{"compound": "MgPd2Ga", "space_group": "Fm-3m", "method": "r²SCAN+SOC", "density of states within about 0.2 eV of the Fermi energy [states/eV per atom]": 0.377}
{"compound": "Ag2CuIn", "space_group": "P3m1", "system": "P = 16 GPa", "method": "DFT-LDA", "remark": "doubtful", "density of states within about 0.2 eV of the Fermi energy [states/eV per atom]": 0.252, "average vF [10⁵ m/s]": 10.82}
{"compound": "PdAl2", "space_group": "Fm-3m", "method": "r²SCAN-L", "density of states within about 0.2 eV of the Fermi energy [states/eV per atom]": 0.390, "average vF [10⁵ m/s]": 10.48}
{"compound": "Mn2Ga2Si", "space_group": "P-3m1", "system": "-1% isotropic strain within the (0001) plane", "method": "DFT (PBEsol)", "density of states within about 0.2 eV of the Fermi energy [states/eV per atom]": 0.629, "spin polarisation near the Fermi level [%]": 27.20, "maximum atom-resolved spin moment [μB]": 1.740, "MAE (positive for easy axis) [meV/atom]": 0.139, "magnetocrystalline anisotropy energy density (positive for an easy axis) [MJ/m³]": 1.641, "element-resolved orbital moment for the most magnetic element [μB]": 0.025}